{"compound": "AlH2(iPr-amd) adsorbed on Al/Cu-terminated η2-CuAl(001) (axes b < c < a)", "system": "iPr-amd: N,N'-diisopropylacetamidinate", "method": "rev-vdW-DF2", "d_max(Al-N) within the adsorbate [Å]": 2.07, "d_max(C-N) within the adsorbate [Å]": 1.50, "d_max(Al-H) within the adsorbate [Å]": 1.75}